Q: What does DFT (PBEsol) give for CoCu6Al3 (P3m1)?
A: The electronic density of states near the Fermi level (within about 0.4 eV) is 0.448 states/eV per atom, the near-EF spin polarization is -23.91 % and the maximum spin magnetic moment on a single atom is 1.014 μ_B.

Task: estimate the DFT (PBEsol) result for BiBa4TeO (Cmcm, no. 63) (remark: doubtful: it relaxed to a cell whose proportions differ from the given one's by over 8%).
Answer: electronic density of states near the Fermi level (within about 0.4 eV) 0.691 states/eV per atom

Task: estimate the DFT (PBEsol) result for Al3Co2 (I4/mmm, no. 139).
Answer: electronic density of states near the Fermi level (within about 0.2 eV) 0.414 states/eV per atom, near-EF spin polarization 8.08 %, G_Hill 87.52 GPa, E_VRH 222.2 GPa, second-order elastic constant C11 239.2 GPa and second-order elastic constant C12 134.5 GPa

Task: estimate the optB88-vdW result for As-site Si (Si(As)) in Bi4As2Se3 (P-3m1, no. 164) (1 of 8 replaced).
Answer: theoretical width of the largest electronic gap close to EF 0.316 eV and theoretical ε(lowest unoccupied) − ε(highest occupied) 0.000 eV

Task: estimate the DFT (r2SCAN) result for MoCs2OF5 (I4mm, no. 107).
Answer: formation energy -2.91 eV/atom

Task: estimate the DFT (r2SCAN) result for a Hf4C2AsTe(11-20) slab (P-6m2, no. 187) (5.1 Å thick layer).
Answer: electron work function 3.88 eV

Q: What does hybrid DFT (HSE06) give for SnCd2GePSb3 (P1, no. 1) (remark: doubtful: it includes the strain energy of another functional's geometry)?
A: The formation energy referenced to the C2 phases of Cd2Sn2PSb3 and Cd2Ge2PSb3 is 3.640 meV per atom.

Task: estimate the vdW-DF-C09 result for Zr2Hf3S8Te2 (Cm, no. 8).
Answer: electronic density of states near the Fermi level (within about 0.4 eV) 0.165 states/eV per atom